Simulation summary

* Si dangling bond (backed by three O) with B in place of the Si near the interface of SiO2 on Si(110), 4.3 angstroms inside the SiO2 (amorphous) from interface 2: DFT-HSE06 (remark: one site in one model; shallow levels aren't counted) equilibrium charge state for any Fermi level position in the Si gap 0.00 e
* a Si dangling bond (backed by two Si and one O) with added H near the interface of La-doped HfO2/SiO2 on Si(001), 0.5 Å into the Si from interface 1, the upper (001) face of Si against SiO2: DFT-r2SCAN (remark: one site in one model; shallow levels aren't counted; a lower structure may be missing) equilibrium charge state for any Fermi level position in the Si gap 0.00 e
* O-vacancy defect near the interface between Si4O5N2 and Si(001), z = 2.8 Å into a-Si4O5N2 (z = 0 at interface 1), bonding neighbors: 2 Si: DFT-r2SCAN (remark: one site in one model; shallow levels aren't counted; includes a wider rearrangement of the stack) equilibrium charge state for any Fermi level position in the Si gap 0.00 e